rev-vdW-DF2 predicts that the reaction Ni(Me-amd)* → Ni* + Me-amd* on Ni(111) (Me-amd: N,N'-dimethylacetamidinate) has a Ni-N separation at the saddle point for the dissociating bond of 3.47 Å, a transition-state imaginary-mode wavenumber with immobile slab atoms, sign dropped of 52 1/cm, a Bader charge on the adsorbate in the transition state (net) of -0.38 e and a ZPE difference between transition state and initial state of -0.02 eV.
r²SCAN+rVV10//rev-vdW-DF2 gives the reaction Ru(dmbd)* → Ru(CH3C(CH)C(CH2)CH3)* + H* on Ru(10-11) (dmbd: 2,3-dimethylbutadiene) (remark: this method puts whole depositions too far uphill) a reaction energy with each species adsorbed separately of -0.45 eV.
optB88-vdW//rev-vdW-DF2 gives the reaction SiClCH3* → SiCH3* + Cl* on Ni-terminated δ-Ni2Si(100) (axes b < a < c) (remark: not checked against measurements) a reaction energy with each species adsorbed separately of -0.13 eV.
DD-r²SCAN predicts that C at the La position in hexagonal lanthanum(III) oxide (most stable geometry for each charge state) (remark: the same atoms are lower as another defect; not checked against measurements) has a relaxation volume (charge state -3, electron reservoir at the VBM) of 22.5 Å³ and a relaxation volume ΔV_rel of the -3 charge state, Fermi energy at the conduction band edge of 21.1 Å³.
DFT (r2SCAN) gives a Zn atom (bonded to 4 O; 3.71 Å from the defect) at an O vacancy holding one H (charge +1; as H on metal; the missing O was bonded to 2 In and 2 Zn; nearest metals In at 2.0 Å, Zn at 2.2 Å, Zn at 2.2 Å, In at 2.6 Å and Zn at 3.2 Å) in amorphous InGaZnO4 (remark: not checked against measurements; a learned potential made the glass; without the cell's charged background, about 0.2 eV higher per unit of positive charge; with the core hole its sign may differ) an initial-state ΔBE(Zn 1s) vs. the Zn mean in the defect-free film of -0.15 eV and an initial-state Zn 1s core-level shift (CLS) from the same atom's binding energy in the pristine structure of 0.14 eV.
rev-vdW-DF2 predicts that Si2H6/TiN(100), clean surface (molecularly adsorbed at 0.86 per nm²) has a shortest Si(adsorbate)-N(surface) bond length of 1.77 Å.
HSE06 on r²SCAN geometries gives the I2 stacking fault on (0001) in SiC [P63mc] a fault energy per unit area of -31.6 mJ/m².
transition-state theory on ωB97M(2)//PBE0-D3(BJ) gives the gas-phase reaction AlH2Et → AlH + C2H6 (remark: not checked against measurements) a log10 of the high-pressure-limit unimolecular rate constant k∞ in s⁻¹ at 200 °C of -16.0, a log10 of the high-pressure-limit unimolecular rate constant k∞ in s⁻¹ at 300 °C of -11.0 and a log10 of the high-pressure-limit unimolecular rate constant k∞ in s⁻¹ at 400 °C of -7.4.
RPBE//rev-vdW-DF2 gives the atomic B adsorbate on the Si-terminated IrSi(011) slab (axis setting b < a < c) (remark: the same calculation in rev-vdW-DF2 missed its lab check) an E_f (vs. BH3(g), H2(g)) of -0.01 eV.
PBEsol on HSE06 geometries predicts that a Si dangling bond (backed by three O) with As in place of the Si (charge 0; 3.0 Å into the amorphous SiO2 from the interface; nearest its centre are As at 0.0 Å, O at 1.8 Å and O at 1.8 Å) in a stack of SiO2 on Si(001) (remark: atoms' shifts narrowly missed their lab check; one small model of the interface) has a defect-induced initial-state O 1s binding-energy shift averaged over 2 atoms 1.8 Å from the defect center (lower-valued of 2 site types at that distance) of 0.03 eV, a defect-induced chemical shift of the oxygen 1s binding energy (initial state, one atom, higher-valued of 2 environments at 1.8 Å from the defect centre) of 0.15 eV, an initial-state Si 2p core-level shift (CLS) in binding energy due to the defect for a single atom at 3.2 Å from its centre (lower in value of 2 inequivalent sites there) of -0.09 eV, a defect-induced chemical shift of the silicon 2p binding energy (initial state, one atom, higher-valued of 2 environments at 3.2 Å from the defect centre) of -0.01 eV, a defect-induced Si 2p BE shift in the initial-state approximation (one atom, 3.3 Å from the defect center) of -0.04 eV and a defect-induced O 1s BE shift in the initial-state approximation (one atom, 3.5 Å from the defect center) of -0.01 eV.
PBE0-D3(BJ)/SMD//B3LYP-D4 predicts that the aqueous cleavage of the B-N bond of B(OH)2-NHBH2 (a cluster model of boron nitride) by water (associative reaction in pure water with 3 more waters included explicitly) (remark: this method missed its lab check; a lower path may exist) has an effective activation Gibbs energy at 25 °C (maximum rise above the lowest preceding minimum, reactants included) of 99.0 kJ/mol and a base-10 logarithm of the per-bond Eyring rate (s⁻¹) in neat water at 25 °C of -4.6.
PBE0-D3(BJ)/SMD//B3LYP-D4 with no outer waters gives the aqueous conversion of [Mn(HO2)(OH)(H2O)4] (octahedral, sextet, ligand bound by 1 O, protonated at O) to [Mn(HO2)(OH)(H2O)3] (trigonal bipyramidal, sextet, ligand bound by 1 O, protonated at O) (balanced by liquid water; ligand, in any protonation state: peroxide) (remark: not checked against measurements) a standard Gibbs energy change at 25 °C of -13.1 kJ/mol.
rev-vdW-DF2 gives the (011) surface plane of nickel monosilicide (NiSi) [Pnma] (outer planes as cut: Si2/Si2/Ni2/Ni2 at depths of 0.0/1.0/1.7/2.1 Å, axes: 5.2 × 3.4 × 5.6 Å) (remark: not checked against measurements; the surface reconstructs far from this termination) an E_surf (at mid-range chemical potentials) of 1.88 J/m2, an E_surf (Si-poor limit) of 2.05 J/m2 and an E_surf (Si-rich limit) of 1.71 J/m2.
ωB97M-V//ωB97X-D3(BJ) predicts that the fragmentation pathway [NCl2]⁺ → NCl + [Cl]⁺ (gas phase) (remark: not checked against measurements) has a D(0 K) of 4.95 eV.
HSE06 on r²SCAN+rVV10 geometries predicts that In/Ta-substituted TiO2 with the α-PbO2 crystal structure (2 Ti-site In and 2 Ti-site Ta per 8 f.u.) (minimum-energy configuration among those examined, no residual stress, sp. gr. P-1) (remark: not checked against measurements; the α-PbO2-type cell's phonons weren't tested) has a calculated VBM–CBM gap of 4.59 eV.
ωB97M-V//ωB97X-D3(BJ) predicts that the fragmentation pathway [HfCl3(OAc)]⁺ → HfCl2(OAc) + [Cl]⁺ (gas phase) (remark: not checked against measurements) has a D(0 K) of 7.85 eV.
hybrid DFT (HSE06) predicts that the +2 charge state of a peroxide created by self-trapping of holes in a-In-Ga-O (In-to-Ga ratio of 3 to 1) (remark: a learned potential made the glass; not checked against measurements, and a related check on crystals missed) has a standard deviation of the (+2/0) charge transition level across sites at the top of the valence band of 0.13 eV and a standard deviation of the (+2/0) charge transition level above the VBM, across sites at the top of the valence band of 0.10 eV.
PBEsol ΔSCF on r²SCAN+rVV10 geometries gives a surface Si atom (bonded to 3 O, and to O of the adsorbate; 1.4 Å below the adsorbate-free surface's top heavy atom) beside the adsorbed product of the step OH* + MeSO3H → O3SMe* + H2O on (101) surface of α-cristobalite SiO2 with a single-silanol density of 4.9 nm⁻² (adsorbate coverage of 0.61 per nm²) (remark: its lab check passed, but had no case like this; the product may have lower forms) a Si 2p3/2 binding energy (referenced to the vacuum level of the adsorbate-free surface, calibrated to one measured line) of 108.83 eV and a binding energy offset of the silicon 2p3/2 photoemission peak from the substrate's own peak of 0.43 eV.
HSE06 on r²SCAN geometries predicts that an O vacancy holding one H (charge 0; as H on metal; the missing O was bonded to 3 Ga; nearest metals Ga at 1.7 Å, Ga at 1.9 Å, Ga at 2.5 Å, Ga at 3.3 Å and Ga at 3.3 Å) in amorphous Ga2O3 (remark: not checked against measurements; a learned potential made the glass; this form is never the stable one in HSE06) has a root-mean-square width of the entire electron spin resonance spectrum arising from indium, gallium and hydrogen hyperfine interactions of 161.4 mT, a standard deviation σ of the entire In, Ga and H hyperfine pattern in ESR after removing the nucleus with the largest contribution of 14.3 mT and a spin PR (fraction of the ~180-atom supercell) of 0.018.
r²SCAN on r²SCAN+rVV10 geometries predicts that a surface Cu atom (bonded to H and 9 Cu; level with the adsorbate-free surface's top heavy atom; one of 3 alike) beside reacted HBr (split into Br (on Cu) and H (on Cu)) on bare Cu(111) surface (adsorbate coverage of 1.14 per nm²) (remark: other products may be lower) has a net Bader charge of the copper atom in the ground state of 0.08 e, a Q_Bader of Cu (final state, incl. core-hole charge) of 0.56 e and a full span of initial-state Cu 2p3/2 XPS shifts within the set of like atoms (highest − lowest) of 0.07 eV.
ωB97M-V//ωB97X-D3(BJ) predicts that the gas-phase dissociative ionization e⁻ + GaMe(OH)2 → Ga(OH)2⁺ + CH3 + 2 e⁻ (remark: not checked against measurements) has a thermochemical reaction threshold ΔE(0 K) of 11.02 eV.
HSE06 ΔSCF on r²SCAN+rVV10 geometries gives a C atom (in C6H16HfN2; bonded to 3 H and N; one of 2 alike) of the adsorbed product of the step O-H* + O-Hf(NEtMe)3* → (O)2Hf(NEtMe)2* + HNEtMe (earlier: Hf(NEtMe)4 binds at O-H and loses NEtMe as HNEtMe) on hydroxylated monoclinic HfO2(001), with 7.6 bridging OH per nm² (coverage 0.95 per nm²) (remark: its lab check passed, but had no case like this; the product may have lower forms) a C 1s binding energy (referenced to the vacuum level of the adsorbate-free surface, calibrated to one measured line) of 290.50 eV.
ωB97M-V//PBE0-D3(BJ) predicts that the gas-phase reaction Y(EtCp)3 + NH3 → Y(EtCp)2(NH2) + EtCpH (remark: not checked against measurements; the saddle lies below the separated products; the barrier from the reactants' complex may be much higher) has an enthalpy of activation, ΔH‡, at T = 298 K for a single step, with separated reactants as the zero of enthalpy of 61.1 kJ/mol, a one-step free-energy barrier at T = 298 K and p = 1 bar, measured from the isolated reactants of 108 kJ/mol, a one-step free-energy barrier at T = 500 K and p = 1 bar, measured from the isolated reactants of 141 kJ/mol and a one-step free-energy barrier at T = 700 K and p = 1 bar, measured from the isolated reactants of 173 kJ/mol.
r²SCAN+rVV10 predicts that Ni substituting for Si at the coincidence interface of Pnma NiSi(010) with two sheets of graphene (substituting on the most open Si site, one antisite atom per 1.13 nm², matched at 4:21 surface cells, rotated by 12.6°, graphene strained by 2.4% and 1%) (remark: not checked against measurements; an idealized interface, with no sites tried inside the graphene; the antisite atom relaxes over 1 Å off that site) has a ΔE_seg from a substitutional site in bulk NiSi (negative = attractive) of -0.03 eV.